First-principles data

* Sr3InP (C2/m): r2SCAN+rVV10 ε_2^inter(3 eV) 7.9, ε_2^inter(5 eV) 3.5
* cubic BiPtSb (P2₁3, cubic): r²SCAN ε_2^inter(3 eV) 19, ε_2^inter(5 eV) 7.6